Simulation summary

[DFT (PBEsol)] LaPt2Si2 in I4/mmm, neutral La interstitial, 25-atom cell: D(E) averaged from about 0.4 eV below to about 0.4 eV above E_F = 0.361 states/eV per atom
[r2SCAN meta-GGA] MnCoFe4O8 in F-43m: D(E) averaged from about 0.4 eV below to about 0.4 eV above E_F = 0.503 states/eV per atom, spin polarization near the Fermi level = -97.34 %, maximum atom-resolved spin moment = 4.234 Bohr magnetons
[DFT (PBE)] fcc Ru: D(E) averaged from about 0.4 eV below to about 0.4 eV above E_F = 1.083 states/eV per atom
[DFT (PBE)] Hf3TiC2N2 in #99, F at the N position (next to 2 Hf and 4 Ti), 1 in 8: D(E) averaged from about 0.4 eV below to about 0.4 eV above E_F = 0.259 states/eV per atom
[PBE+D3(BJ)] TaWS2Se2 in P3m1, Sb substituting for Se (next to 3 Ta), 25% Sb: D(E) averaged from about 0.4 eV below to about 0.4 eV above E_F = 0.304 states/eV per atom
[rSCAN] Ru2CoSn in Fm-3m, neutral Ru-on-Sn antisite, 32-atom cell: D(E) averaged from about 0.4 eV below to about 0.4 eV above E_F = 0.878 states/eV per atom, spin polarization near the Fermi level = -26.55 %, net magnetic moment of the simulation cell (spin only) = 27.12 Bohr magnetons, maximum atom-resolved spin moment = 2.290 Bohr magnetons
[DFT (PBEsol)] NbWGeSi3 in #6, Ga at the Si position (next to 4 Ge, 3 Nb, 1 Si and 2 W), 1 in 12: D(E) averaged from about 0.4 eV below to about 0.4 eV above E_F = 0.285 states/eV per atom
[r²SCAN+D3(BJ)] SnPt2Se6 in #164, neutral Sn-on-Pt antisite, 36-atom cell (remark: doubtful: the average over energy may be far from the value at the Fermi level itself, and can even change the other way): D(E) averaged from about 0.4 eV below to about 0.4 eV above E_F = 0.108 states/eV per atom
[WC] anti-NiAs-type NbN: D(E) averaged from about 0.4 eV below to about 0.4 eV above E_F = 0.220 states/eV per atom
[WC] rock-salt HfN in #225, C at the N position, 1 in 16: D(E) averaged from about 0.4 eV below to about 0.4 eV above E_F = 0.279 states/eV per atom
[DFT (PBEsol)] AlIn in #123: D(E) averaged from about 0.4 eV below to about 0.4 eV above E_F = 0.444 states/eV per atom
[DFT (PBE)] Mn2AlB2 MAB phase, Ni at the Mn position, 1 in 10: D(E) averaged from about 0.4 eV below to about 0.4 eV above E_F = 0.564 states/eV per atom, spin polarization near the Fermi level = 7.64 %, net magnetic moment of the simulation cell (spin only) = 1.535 Bohr magnetons, maximum atom-resolved spin moment = 0.458 Bohr magnetons
[DFT-LDA] HfTiSe4 in #164, Br at the Se position (next to 3 Ti), 1 in 16 (remark: doubtful: the average over energy may be far from the value at the Fermi level itself, and can even change the other way): D(E) averaged from about 0.4 eV below to about 0.4 eV above E_F = 0.297 states/eV per atom
[DFT (PBE)] HfZr2Ti2N5 in Cm: D(E) averaged from about 0.4 eV below to about 0.4 eV above E_F = 0.373 states/eV per atom
[PW91] SiSn in R3m, Ga substituting for Si (next to 3 Si and 1 Sn), 6.25% Ga: D(E) averaged from about 0.4 eV below to about 0.4 eV above E_F = 0.092 states/eV per atom
[DFT (PBE)] ZrTi3N4 in Cmmm, V substituting for Zr, 1 in 4: D(E) averaged from about 0.4 eV below to about 0.4 eV above E_F = 0.429 states/eV per atom, spin polarization near the Fermi level = -0.12 %, net magnetic moment of the simulation cell (spin only) = 0.514 Bohr magnetons, maximum atom-resolved spin moment = 0.657 Bohr magnetons
[DFT (PBE)] Si2CGe in #156, neutral vacant Si site (site 1 of 6), 36-atom cell: D(E) averaged from about 0.4 eV below to about 0.4 eV above E_F = 0.161 states/eV per atom
[DFT-LDA] fcc Cu, neutral C in an interstitial position, 27-atom cell: D(E) averaged from about 0.4 eV below to about 0.4 eV above E_F = 0.317 states/eV per atom
[DFT (PBE)] Zr3Ti2Si3 in P63/mcm: D(E) averaged from about 0.4 eV below to about 0.4 eV above E_F = 0.590 states/eV per atom
[PBE+D3(BJ)] NbMo2TaS8 in #187, neutral Ta-on-Mo antisite, 36-atom cell (remark: doubtful): D(E) averaged from about 0.4 eV below to about 0.4 eV above E_F = 0.426 states/eV per atom
[SCAN] Ga2AlN2As in #156, Cd at the Al position, 1 in 4: D(E) averaged from about 0.4 eV below to about 0.4 eV above E_F = 0.083 states/eV per atom
[RPBE] Ga2NAs in #26: D(E) averaged from about 0.4 eV below to about 0.4 eV above E_F = 0.053 states/eV per atom
[r2SCAN meta-GGA] GeGa2Sb2Te7 in P3m1: D(E) averaged from about 0.4 eV below to about 0.4 eV above E_F = 0.353 states/eV per atom
[GFN1-xTB (tight binding)] GeSi7 in R3, neutral Ge interstitial, 32-atom cell: D(E) averaged from about 0.4 eV below to about 0.4 eV above E_F = 0.298 states/eV per atom
[LAK] SnSiGe2 in #160: D(E) averaged from about 0.4 eV below to about 0.4 eV above E_F = 0.028 states/eV per atom
[DFT (PBEsol)] Mn2PtNi5 in P4/mmm: D(E) averaged from about 0.4 eV below to about 0.4 eV above E_F = 1.002 states/eV per atom, spin polarization near the Fermi level = 14.01 %, maximum atom-resolved spin moment = 3.118 Bohr magnetons
[optB88-vdW] TaMoS2Se2 in #156, neutral vacant S site (next to 3 Ta), under -1.5% of biaxial strain in the (0001) plane, 24-atom cell (remark: doubtful): D(E) averaged from about 0.4 eV below to about 0.4 eV above E_F = 0.328 states/eV per atom
[r2SCAN meta-GGA] Ni2TiAl in #225: D(E) averaged from about 0.4 eV below to about 0.4 eV above E_F = 0.727 states/eV per atom
[DFT (PBE)] TaMoN2 in #25, O at the N position (next to 2 Mo and 4 Ta), 25% O: D(E) averaged from about 0.4 eV below to about 0.4 eV above E_F = 0.531 states/eV per atom
[DFT (PBEsol)] Pt in Fm-3m, Mn substituting for Pt, 1 in 27 (remark: doubtful): D(E) averaged from about 0.4 eV below to about 0.4 eV above E_F = 1.371 states/eV per atom, spin polarization near the Fermi level = 4.84 %
[r2SCAN meta-GGA] SrPd2As2 in #123, In at the Pd position, 8.33% In: D(E) averaged from about 0.4 eV below to about 0.4 eV above E_F = 0.306 states/eV per atom
[r2SCAN meta-GGA] silver subfluoride (Ag2F) in P-3m1, neutral F interstitial, 27-atom cell: D(E) averaged from about 0.4 eV below to about 0.4 eV above E_F = 0.106 states/eV per atom